DFT results

At the MS-PBEl level, CsRbBi2O5 (P1) (remark: doubtful) shows a reciprocal of the direction-averaged inverse hole effective mass of 1.166 m0.
At the rVV10 level, C₁₂H₁₂Br₁₂ (P-1) (remark: doubtful) shows a reciprocal of the direction-averaged inverse hole effective mass of 4.030 m0.
According to v2-sregTM, Co1 Pt2 Si1 (Fmmm) has a D(E) averaged from about 0.2 eV below to about 0.2 eV above EF of 0.492 states/eV per atom, a spin polarisation near the Fermi level of -30.64 % and a maximum spin magnetic moment on a single atom of 1.347 Bohr magnetons.
According to GGA-PBEsol, Co1 Ge1 Rh2 (I4/mmm) has a ρ of 10.91 g/cm^3, a mean distance to the closest neighbouring atom of 2.582 Å, a lattice parameter along the a axis of 3.883 Å, a length of lattice vector c of 6.807 Å and an average distance from the Ge site to its 12 nearest neighbors of 2.637 Å.
At the r2SCAN meta-GGA level, CsCl-type BaO (Pm-3m) (remark: doubtful) shows a mean distance to the closest neighbouring atom of 2.873 Å and an average distance from the Ba site to its 8 nearest neighbors of 2.873 Å.
According to GW (G0W0@r2SCAN), C₁₀H₄Cl₂N₂S (P-1) (3 GPa) has a theoretical VBM–CBM gap of 2.9 eV.
According to r2SCAN meta-GGA, Ge1 Ni3 Si1 Ti1 (P-6m2) has a D(E) averaged from about 0.2 eV below to about 0.2 eV above EF of 0.663 states/eV per atom.
According to WC, In1 La1 S2 (R-3m) (+3% isotropic strain within the (0001) plane) has a theoretical lowest direct bandgap of 1.810 eV.